Calculations on interstitial H near the interface of HfO2/SiO2 on Si(001) (2.0 Å into the amorphous HfO2 from interface 3, the second interface of SiO2 with HfO2, bonded to 1 O at charge +1, bonded to 2 Hf at charge -1, Fermi level at the VBM of Si, against H2 molecules) with HISS (remark: one site in one model; its depth differs with its charge; not checked against measurements) yield a defect formation energy E_f for q = -1 of 0.94 eV.

Calculations on N_O near the a-Al2O3/a-InGaZn4O7 interface (6.4 Å into the amorphous InGaZn4O7 from interface 1, at a site bonded to 1 Ga + 1 In + 2 Zn, Fermi level at the VBM of amorphous InGaZn4O7, against N2 molecules and O2 molecules) with DFT-HSE06 (remark: one site in one model; a nearby site is lower; a lower state of another sort isn't counted; includes a wider rearrangement of the stack; not converged with the cell's size; not checked against measurements) yield a defect formation energy E_f for q = +5 of -2.88 eV.

With rev-vdW-DF2, we obtain for SiH3SiH2SiH2(ads) on TaSi2(10-12) (Si-term., 3.9 N(CH3)2/nm² preadsorbed) (surface cell area 1.53 nm²) (remark: this method missed its lab check on clean surfaces; the surface itself rearranges; the layer rearranges into a higher form than its reference, and a lower one may exist; an adsorbed state may be short-lived) an E_f (vs. SiH4(g), H2(g)) of -0.26 eV and a change in adsorbate binding energy from the clean surface (positive = weakened, negative = strengthened) of 1.37 eV.

With r²SCAN+rVV10//rev-vdW-DF2, we obtain for COOH adsorbed on the Rh(211) surface precovered with 9.4 × 10^14 CO/cm² (surface cell area 1.07 nm²) (remark: the same calculation in rev-vdW-DF2 missed its lab check on clean surfaces; the layer rearranges into a higher form than its reference, and a lower one may exist; the slab's lower magnetic state isn't used) a formation energy E_f with respect to gaseous H2O, CH4 and H2 of 1.65 eV and a change in adsorbate binding energy from the clean surface (positive = weakened, negative = strengthened) of 0.60 eV.

With HISS, we obtain for an O atom in an interstitial position near the boundary between orthorhombic Hf0.5Zr0.5O2(100) and amorphous Al2O3 (0.6 Å into the orthorhombic Hf0.5Zr0.5O2 from interface 1, bonded to 1 Hf + 1 O + 1 Zr at charge 0, bonded to 2 Al + 1 Hf + 1 Zr at charge -2, Fermi level at the VBM of orthorhombic Hf0.5Zr0.5O2, against O2 molecules) (remark: one site in one model; not checked against measurements) a defect formation energy E_f for q = 0 of 1.01 eV.

Calculations on Ir(cod)Cp adsorbed on Ir(111) precovered with 5.6 NH per nm² (1.61 nm² cell, cod: 1,5-cyclooctadiene) with RPBE//rev-vdW-DF2 (remark: the same calculation in rev-vdW-DF2 missed its lab check on clean surfaces; the layer has a lower arrangement that the search missed; the search may have missed a lower arrangement of the layer) yield a formation energy (against Ir(cod)Cp(g)) of 0.26 eV.

Calculations on Al(N(CH3)2)Cp adsorbed on Al/Cu-terminated η2-CuAl(001) (axes b < c < a) with RPBE//rev-vdW-DF2 (remark: the same calculation in rev-vdW-DF2 missed its lab check) yield an E_f (vs. Al(s), CH4(g), NH3(g), H2(g)) of 8.01 eV.

Calculations on atomic Si adsorbed on δ-Ni2Si(100) (indexed with b < a < c, Ni termination) pre-dosed to 2.9 PF3 per nm² (surface cell area 1.05 nm²) with r²SCAN+rVV10//rev-vdW-DF2 (remark: the same calculation in rev-vdW-DF2 missed its lab check on clean surfaces) yield an E_f (vs. SiH4(g), H2(g)) of -0.52 eV.

Calculations on CH3N(CH3)NH/Pt(111) with RPBE//rev-vdW-DF2 (remark: the same calculation in rev-vdW-DF2 missed its lab check) yield a formation energy E_f with respect to gaseous CH4, NH3 and H2 of 4.04 eV.

Calculations on CHCHCCHCHCHC on the Ni/Si-terminated NiSi(010) surface (b < a < c setting) with optB88-vdW//rev-vdW-DF2 (remark: the same calculation in rev-vdW-DF2 missed its lab check; the surface itself rearranges) yield an E_f (vs. CH4(g), H2(g)) of 6.49 eV.

Calculations on SiH2CH3 on Co/Si-terminated CoSi(100) with 13.7 preadsorbed Si atoms per nm² (surface cell area 1.17 nm²) with RPBE//rev-vdW-DF2 (remark: the same calculation in rev-vdW-DF2 missed its lab check on clean surfaces) yield a formation energy E_f with respect to gaseous CH4, SiH4 and H2 of -0.25 eV and a change in adsorbate binding energy from the clean surface (positive = weakened, negative = strengthened) of 0.00 eV.

With r²SCAN+rVV10//rev-vdW-DF2, we obtain for SiH2Cl adsorbed on Si-terminated CoSi2(111) with 3.4 EtCp groups per nm² adsorbed beforehand (surface cell area 1.49 nm²) (remark: the same calculation in rev-vdW-DF2 missed its lab check on clean surfaces; the layer has a lower arrangement that the search missed) a formation energy E_f with respect to gaseous SiH4, HCl and H2 of -1.03 eV.

Calculations on atomic Al adsorbed on Al/Rh-terminated RhAl(110) precovered with 4.0 Cl per nm² (surface cell area 1.01 nm²) with RPBE//rev-vdW-DF2 (remark: the same calculation in rev-vdW-DF2 missed its lab check on clean surfaces; the layer rearranges into a higher form than its reference, and a lower one may exist; an adsorbed state may be short-lived) yield a formation energy relative to Al(s) of -0.03 eV and a change in adsorbate binding energy from the clean surface (positive = weakened, negative = strengthened) of 0.34 eV.

Calculations on atomic Si adsorbed on Si-terminated MnP-type RhSi(011) (axes b < a < c) precovered with 12.6 Si per nm² (surface cell area 1.58 nm²) with RPBE//rev-vdW-DF2 (remark: the same calculation in rev-vdW-DF2 missed its lab check on clean surfaces; the surface itself rearranges; the search may have missed a lower arrangement of the layer) yield an E_f (vs. SiH4(g), H2(g)) of 0.04 eV and a change in adsorbate binding energy from the clean surface (positive = weakened, negative = strengthened) of 0.41 eV.

With RPBE//rev-vdW-DF2, we obtain for SiCl2SiCl3 adsorbed on the (110) facet of Mo5Si3 with Si as the terminating layer (remark: the same calculation in rev-vdW-DF2 missed its lab check) a formation energy E_f with respect to gaseous HCl, SiH4 and H2 of -3.31 eV.

With optB88-vdW//rev-vdW-DF2, we obtain for adsorbed CH2CHCH2 on Si-terminated NiSi2(111) carrying 15.6 pre-adsorbed Ni per nm² (surface cell area 1.15 nm²) (remark: the same calculation in rev-vdW-DF2 missed its lab check on clean surfaces) an E_f (vs. CH4(g), H2(g)) of 2.36 eV and a change in adsorbate binding energy from the clean surface (positive = weakened, negative = strengthened) of 0.23 eV.

Calculations on interstitial H near the interface of HfO2 on Ge(001) (5.3 Å into the Ge from interface 2, the lower (001) face of Ge against HfO2, bonded to 2 Ge at charge +1, bonded to 1 Ge at charge -1, Fermi level at the VBM of Ge, against H2 molecules) with DFT-HSE06 (remark: one site in one model; its depth differs with its charge; not checked against measurements) yield a defect formation energy E_f for q = +1 of 1.05 eV.

With rev-vdW-DF2, we obtain for Al(CH3)2/F-covered γ-TiAl(110) (Al-terminated, 17.5 F/nm²) (surface cell area 1.37 nm²) (remark: this method missed its lab check on clean surfaces; the surface itself rearranges; the layer has a lower arrangement that the search missed; the search may have missed a lower arrangement of the layer; may include a further rebuilding of the surface) an E_form (ref. Al(s), CH4(g), H2(g)) of -0.01 eV.

With r²SCAN+rVV10//rev-vdW-DF2, we obtain for CHOH adsorbed on the (131) surface of C54-phase TiSi2 with mixed Si/Ti termination (lattice parameters a < b < c) (remark: the same calculation in rev-vdW-DF2 missed its lab check) a formation energy E_f with respect to gaseous CH4, H2O and H2 of 1.04 eV.

With DFT-r2SCAN, we obtain for a silicon vacancy (V_Si) near the interface of SiO2 with (001)-oriented Si0.75Ge0.25 coherently strained to silicon (d = 0.9 Å from interface 1 into Si0.75Ge0.25, O_2Si_2 coordination, Fermi level at the Si0.75Ge0.25 valence-band maximum, Si reference) (remark: one site in one model; includes a wider rearrangement of the stack; its rebonding leaves an atom further out short of a bond; not checked against measurements) a defect formation energy E_f for q = -2 of 2.77 eV.

Calculations on interstitial O in amorphous In-Ga-Zn-O with an In:Ga:Zn atomic ratio of 2:1:2 (at a site where it rests at charge 0 as a peroxide ion, with O bonded to Zn at 2.10 Å, In at 2.20 Å, In at 2.23 Å, and O bonded to In at 2.30 Å, In at 2.41 Å, In at 2.44 Å, Fermi level at the conduction band minimum, against ½O2) with HISS (remark: a learned potential made the glass; not checked against measurements, and a related check on crystals missed; one site in one model) yield an E^f (q = 0) of 1.10 eV and an E^f (q = -2) of -1.59 eV.

Calculations on Al(CH3)2 adsorbed on Al-terminated RuAl(100) precovered with 1.9 dmbd per nm² (1.61 nm² cell, dmbd: 2,3-dimethylbutadiene) with r²SCAN+rVV10//rev-vdW-DF2 (remark: the same calculation in rev-vdW-DF2 missed its lab check on clean surfaces; the program warned about an electronic state) yield an E_form (ref. Al(s), CH4(g), H2(g)) of 0.53 eV.

With DFT-HSE06, we obtain for Zn on Al's site near the interface of amorphous Al2O3 on amorphous InGa3Zn2O8 (4.8 Å into the amorphous Al2O3 from interface 2, at a site bonded to 5 O, Fermi level at the VBM of amorphous InGa3Zn2O8, against hcp Zn and fcc Al) (remark: one site in one model; a hybrid's energy for a metal is a doubtful reference; not checked against measurements) a defect formation energy E_f for q = -1 of 6.83 eV.

With DFT-r2SCAN, we obtain for oxygen vacancy (V_O) close to the interface between amorphous HfO2 and amorphous In2O3 (3.7 Å inside amorphous In2O3 from interface 1, site with 3 bonds to In, EF set at EV of amorphous In2O3, exchange with O2 molecules) (remark: one site in one model; not checked against measurements) a defect formation energy E_f for q = +1 of 2.33 eV and a defect formation energy E_f for q = 0 of 3.25 eV.